Computed values

r²SCAN+U+rVV10 gives Ga1 In1 Mn1 O4 (space group #160) a spin-spiral energy gain over the lowest collinear state of 10.1 meV per magnetic atom, a spin rotation per unit length along the spiral propagation direction of 361 ° per nm, a pitch length of the magnetic spiral of 10 angstrom and an angle away from parallel or antiparallel alignment for the spiral's nearest rotating spins of 60 °.